Computed values

| compound | symmetry | system | functional | remark | result |
|---|---|---|---|---|---|
| low-density non-crystalline InGaZnO₄ (mass density 4.75 g/cm³) | - | In atom (bonded to 5 O at 2.09 to 2.12 Å), pristine, quenched model 8 | r2SCAN meta-GGA | such values missed their lab check, which had only other elements; a learned potential made the glass | ¹¹⁵In nuclear quadrupole coupling constant (C_Q) 239 MHz; quadrupolar asymmetry parameter η_Q 0.23 |
| α-quartz SiO₂ | P3₂21 | nitrogen at an interstitial site (Nᵢ), spin-1/2 center with charge -2 and roughly C1 symmetry | PBEsol on HSE06 geometries | this charge is never the stable one | total nitrogen spin population 0.66 electrons; total oxygen spin population 0.34 electrons; total silicon spin population 0.01 electrons |